First-principles data

[r²SCAN+U] Cu3O4Sr (space group Pm-3n): ρ = 6.20 g/cm3, decomposition energy (negative if stable) = 68 meV per atom
[r2SCAN meta-GGA] Au2O5Pt2Zr (space group Pmn2_1): ρ = 11.98 g/cm3, decomposition energy (negative if stable) = 104 meV per atom, crystal binding energy relative to isolated atoms = 5.12 eV atom⁻¹, DOS at the Fermi level = 0.21 per eV per atom
[r2SCAN meta-GGA] Nb2SiSn2Zr3 (space group I4/m): ρ = 7.58 g/cm3, decomposition energy (negative if stable) = 76 meV per atom, crystal binding energy relative to isolated atoms = 5.71 eV atom⁻¹, DOS at the Fermi level = 0.63 per eV per atom
[r²SCAN+U] NiO6Sc3 (space group P2_1/c): ρ = 4.54 g/cm3, decomposition energy (negative if stable) = 99 meV per atom
[r2SCAN meta-GGA] CaIrTe3 (space group Cmcm), no spin: ρ = 7.86 g/cm3, crystal binding energy relative to isolated atoms = 3.96 eV atom⁻¹, DOS at the Fermi level = 0.403 per eV per atom
[r²SCAN+U] Mn3MoO6 (space group R-3): ρ = 5.03 g/cm3, decomposition energy (negative if stable) = 63 meV per atom
[r2SCAN meta-GGA] Ag4RuO5 (space group C2/c): ρ = 7.26 g/cm3, decomposition energy (negative if stable) = 7 meV per atom, crystal binding energy relative to isolated atoms = 3.67 eV atom⁻¹, DOS at the Fermi level = 0.18 per eV per atom
[r²SCAN+rVV10] P2Ru2S (space group Pnma): ρ = 6.78 g/cm3, decomposition energy (negative if stable) = 143 meV per atom, crystal binding energy relative to isolated atoms = 5.30 eV atom⁻¹, DOS at the Fermi level = 0.25 per eV per atom
[r²SCAN+rVV10] KScTe2 (space group R-3m): ρ = 4.41 g/cm3, decomposition energy (negative if stable) = -85 meV per atom, crystal binding energy relative to isolated atoms = 4.02 eV atom⁻¹
[r2SCAN meta-GGA] O7Ta2Zn2 (space group P-1): ρ = 7.92 g/cm3, decomposition energy (negative if stable) = 37 meV per atom, crystal binding energy relative to isolated atoms = 6.04 eV atom⁻¹
[r2SCAN meta-GGA] HfW2O6 (space group P21/c): ρ = 10.32 g/cm3, decomposition energy (negative if stable) = 21 meV per atom, crystal binding energy relative to isolated atoms = 7.02 eV atom⁻¹, DOS at the Fermi level = 0.09 per eV per atom
[r2SCAN meta-GGA] Ni3Pd13Te2 (space group C2/m): ρ = 11.04 g/cm3, decomposition energy (negative if stable) = 33 meV per atom, crystal binding energy relative to isolated atoms = 4.10 eV atom⁻¹, DOS at the Fermi level = 0.59 per eV per atom
[r²SCAN+U] Co2GeO5 (space group P-1): ρ = 5.88 g/cm3, decomposition energy (negative if stable) = 69 meV per atom
[r2SCAN meta-GGA] BBe2NO6 (space group P1): ρ = 2.16 g/cm3, decomposition energy (negative if stable) = -44 meV per atom, crystal binding energy relative to isolated atoms = 5.51 eV atom⁻¹
[r2SCAN meta-GGA] CaGaBr3 (space group R-3c): ρ = 3.51 g/cm3, decomposition energy (negative if stable) = 105 meV per atom, crystal binding energy relative to isolated atoms = 3.33 eV atom⁻¹
[r²SCAN+rVV10] Se (space group P-3m1): ρ = 5.48 g/cm3, crystal binding energy relative to isolated atoms = 2.51 eV atom⁻¹ [observed: Se (P3121): cohesive energy 227 kJ/mol (atomisation energy); Se (grey, P3121): density 4810 kg/m³]
[r²SCAN+D4] Bi4GeSe4 (space group P-3m1): ρ = 7.74 g/cm3, decomposition energy (negative if stable) = 63 meV per atom, DOS at the Fermi level = 0.07 per eV per atom
[r²SCAN+rVV10] FInO (space group Pmmn): ρ = 6.51 g/cm3, decomposition energy (negative if stable) = 70 meV per atom, crystal binding energy relative to isolated atoms = 4.41 eV atom⁻¹ [observed: FInO (Fddd): density 6.6 g/cm³]
[r2SCAN meta-GGA] Li2N5Ti2V (space group Cc): ρ = 3.59 g/cm3, decomposition energy (negative if stable) = 31 meV per atom, crystal binding energy relative to isolated atoms = 5.46 eV atom⁻¹
[r2SCAN meta-GGA] Cr2Ga3Si (space group P4mm): ρ = 6.17 g/cm3, decomposition energy (negative if stable) = 107 meV per atom, crystal binding energy relative to isolated atoms = 3.41 eV atom⁻¹, DOS at the Fermi level = 0.46 per eV per atom
[r2SCAN meta-GGA] Ge2MnTi (space group Pbam): ρ = 6.95 g/cm3, decomposition energy (negative if stable) = 36 meV per atom, crystal binding energy relative to isolated atoms = 4.32 eV atom⁻¹, DOS at the Fermi level = 0.44 per eV per atom
[r2SCAN meta-GGA] rutile-type O2Zr: ρ = 5.30 g/cm3, decomposition energy (negative if stable) = 62 meV per atom, crystal binding energy relative to isolated atoms = 7.47 eV atom⁻¹ [observed: O2Zr (monoclinic, P21/c): cohesive energy 7.63 eV per atom (atomization enthalpy at 298 K, thermochemical cycle); O2Zr (phase not stated): density 6.1 g/cm³ (ceramic, approximate value)]
[r2SCAN meta-GGA] Mn2Pd (space group Cmcm): ρ = 8.03 g/cm3, decomposition energy (negative if stable) = 126 meV per atom, crystal binding energy relative to isolated atoms = 3.76 eV atom⁻¹, DOS at the Fermi level = 0.43 per eV per atom
[r2SCAN meta-GGA] As4BaCo2Nb2 (space group Imma): ρ = 6.11 g/cm3, decomposition energy (negative if stable) = 73 meV per atom, crystal binding energy relative to isolated atoms = 4.61 eV atom⁻¹, DOS at the Fermi level = 0.43 per eV per atom
[r²SCAN+rVV10] As3RhZn3 (space group P1): ρ = 6.79 g/cm3, decomposition energy (negative if stable) = 83 meV per atom, crystal binding energy relative to isolated atoms = 3.13 eV atom⁻¹, DOS at the Fermi level = 0.10 per eV per atom
[r2SCAN meta-GGA] Al2N3Zr (space group R3m): ρ = 4.65 g/cm3, decomposition energy (negative if stable) = 112 meV per atom, crystal binding energy relative to isolated atoms = 6.17 eV atom⁻¹
[r2SCAN meta-GGA] CHf6Zr2 (space group C2/m), no spin: ρ = 11.18 g/cm3, crystal binding energy relative to isolated atoms = 6.57 eV atom⁻¹, DOS at the Fermi level = 0.522 per eV per atom
[r2SCAN meta-GGA] InMgSi (space group I4/mmm): ρ = 4.44 g/cm3, decomposition energy (negative if stable) = 194 meV per atom, crystal binding energy relative to isolated atoms = 2.84 eV atom⁻¹, DOS at the Fermi level = 0.36 per eV per atom
[r2SCAN meta-GGA] Zr2O2Te (space group I4/mmm): ρ = 7.17 g/cm3, decomposition energy (negative if stable) = 116 meV per atom, crystal binding energy relative to isolated atoms = 6.41 eV atom⁻¹, DOS at the Fermi level = 0.14 per eV per atom
[r2SCAN meta-GGA] H14P6Si5 (space group I2_13): ρ = 0.31 g/cm3, decomposition energy (negative if stable) = 43 meV per atom, crystal binding energy relative to isolated atoms = 3.10 eV atom⁻¹
[r2SCAN meta-GGA] AlGe2Ni (space group P-3m1): ρ = 5.51 g/cm3, decomposition energy (negative if stable) = 22 meV per atom, crystal binding energy relative to isolated atoms = 4.32 eV atom⁻¹, DOS at the Fermi level = 0.19 per eV per atom
[r²SCAN+rVV10] HfO5W (space group P4/nmm): ρ = 7.16 g/cm3, decomposition energy (negative if stable) = 123 meV per atom, crystal binding energy relative to isolated atoms = 7.06 eV atom⁻¹